At the HSE level, a N dopant on an O site in brownmillerite Al2Ca2O5 (site 8c at 0.14 0.06 0.48) shows a spectral width of the emission at T = 300 K (e⁻ capture, initial q = 0) of 0.74 eV.

At the r²SCAN level, Co4N(111) surface in Pm-3m, #221 (N-terminated, with 4 Co beneath and, on the other side, terminated by 4 Co, with N beneath) shows an average surface energy of 2.02 J/m² and an average isotropic surface stress (positive = tensile) of 2.3 N/m.

According to r²SCAN, Ir2Bi2O7 in Fd-3m, #227 has a N(EF) with SOC of 0.34 per eV per atom.

According to r2SCAN+rVV10, ordered PtTe0.5Se1.5 in C2/m, #12 has a shortest Pt–Se bond length of 2.52 Å and a shortest Pt–Te bond length of 2.62 Å.